Simulation summary

Compound  Symmetry  Method  ΔE_mix vs. I4̄2m ZnIn₂SnP₄ and I4̄2m ZnTl₂SnP₄ [meV/atom]
InP₄SnTlZn  I4̄, #82  HSE12s  0.435